First-principles data

## Y<sub>3</sub>Si<sub>2</sub>O<sub>6</sub>Cl<sub>5</sub> (C2/m)
r2SCAN results
stiffness matrix element C<sub>46</sub>: 1.0 GPa

## MgI<sub>2</sub>·8H<sub>2</sub>O (Cmce)
r²SCAN+rVV10 results
average QTAIM charge of Mg: 1.78 e
average QTAIM charge of O: -1.27 e
average QTAIM charge of H: 0.61 e
average QTAIM charge of I: -0.69 e

## Sc<sub>4</sub>Cu<sub>3</sub>Ag (Pmmm)
r2SCAN results
ρλ along the worst axis: 10.9 ×10⁻¹⁶ Ω m²

## VW<sub>2</sub>B<sub>4</sub> (Immm)
r2SCAN results
abs(m<sub>spin</sub>) on V (SOC): 0.44 μB